Simulation summary

According to vdW-DF-C09, NaGaAs (space group C2/m) (remark: doubtful: it includes the strain energy of another functional's geometry) has a ΔE_f of -0.40 eV/atom.